{"compound": "Sn3Sb4", "space_group": "R-3m", "method": "vdW-DF3-opt2", "net magnetic moment [μB per atom]": 0.00}
{"compound": "Al4Ga4Cu3Ni", "space_group": "P-43m", "method": "PBEsol", "net magnetic moment [μB per atom]": 0.00}
{"compound": "Ba2SiSb4", "space_group": "P-1", "method": "r2SCAN", "net magnetic moment [μB per atom]": 0.00}
{"compound": "Al22Cu10Li29Na3", "space_group": "I-43m", "method": "r2SCAN", "net magnetic moment [μB per atom]": 0.00}
{"compound": "V2Cr3TlS8", "space_group": "Cm", "method": "r2SCAN", "net magnetic moment [μB per atom]": 0.00}
{"compound": "InTi3C2 MAX phase", "method": "r2SCAN", "net magnetic moment [μB per atom]": 0.00}
{"compound": "Al3BeZr6C8", "space_group": "Pm", "method": "r2SCAN+rVV10", "net magnetic moment [μB per atom]": 0.00}
{"compound": "Al13Be5C4N11", "space_group": "P3m1", "method": "r2SCAN+rVV10", "net magnetic moment [μB per atom]": 0.00}
{"compound": "Ru2MgO8", "space_group": "P1", "method": "r2SCAN+rVV10", "remark": "the magnetic order is undecided", "net magnetic moment [μB per atom]": 0.18}
{"compound": "ZnSc2Mo3N6", "space_group": "P3m1", "method": "r2SCAN+rVV10", "remark": "the magnetic order is undecided", "net magnetic moment [μB per atom]": 0.00}
{"compound": "SnZnHg2Cs2Sb4", "space_group": "P42/mcm", "method": "HSE06", "net magnetic moment [μB per atom]": 0.00}
{"compound": "ZrSi2", "space_group": "P42/nmc", "method": "r2SCAN", "net magnetic moment [μB per atom]": 0.00}
{"compound": "Zr4CN", "space_group": "I41md", "method": "r2SCAN", "net magnetic moment [μB per atom]": 0.00}
{"compound": "CsCuTe2SeS", "space_group": "P212121", "method": "r2SCAN", "net magnetic moment [μB per atom]": 0.00}
{"compound": "FeScAlP3O12", "space_group": "R3c", "method": "r2SCAN+U", "net magnetic moment [μB per atom]": 0.00}
{"compound": "AcKS2", "space_group": "P63/mmc", "method": "r2SCAN+rVV10", "net magnetic moment [μB per atom]": 0.00}
{"compound": "Al3PtNa2O6", "space_group": "R-3m", "method": "r2SCAN", "net magnetic moment [μB per atom]": 0.00}
{"compound": "AlCo3O6", "space_group": "Pc", "method": "r2SCAN", "net magnetic moment [μB per atom]": 0.00}
{"compound": "X2-Lu2SiO5", "method": "r2SCAN", "net magnetic moment [μB per atom]": 0.00}
{"compound": "Re3Zr3O", "space_group": "Fd-3m", "method": "r2SCAN", "net magnetic moment [μB per atom]": 0.00}
{"compound": "TiZr15Zn16N32", "space_group": "P3m1", "method": "r2SCAN", "net magnetic moment [μB per atom]": 0.00}
{"compound": "RhRu3Si4", "space_group": "Im-3m", "method": "r2SCAN", "net magnetic moment [μB per atom]": 0.00}
{"compound": "Rh3Li2As", "space_group": "P-3m1", "method": "r2SCAN", "net magnetic moment [μB per atom]": 0.00}
{"compound": "GaSiP2ON5", "space_group": "P1", "method": "r2SCAN", "net magnetic moment [μB per atom]": 0.00}
{"compound": "V2TiO7", "space_group": "C2", "method": "r2SCAN+U", "net magnetic moment [μB per atom]": 0.00}
{"compound": "AuNa2P", "space_group": "Cmcm", "method": "HSE06", "net magnetic moment [μB per atom]": 0.00}
{"compound": "α-NbBiO4", "method": "r2SCAN", "net magnetic moment [μB per atom]": 0.00}
{"compound": "Cu3S4", "space_group": "Fd-3m", "method": "r2SCAN", "net magnetic moment [μB per atom]": 0.00}
{"compound": "LaBa3Sb3", "space_group": "R3c", "method": "r2SCAN+rVV10", "net magnetic moment [μB per atom]": 0.00}
{"compound": "GeS2F12", "space_group": "Pnnm", "method": "r2SCAN+rVV10", "net magnetic moment [μB per atom]": 0.00}
{"compound": "Ti4GaLa5O17", "space_group": "Pnnm", "method": "r2SCAN", "net magnetic moment [μB per atom]": 0.00}
{"compound": "ZrTlCsTe3", "space_group": "P21/c", "method": "r2SCAN", "net magnetic moment [μB per atom]": 0.00}